Simulation summary

We ran r2SCAN+D4 on tetragonal CaGa$_{3}$Al (space group I4mm, tetragonal) (under 8 GPa pressure) and found that its mean atomic volume is 18.0 Å³ per atom.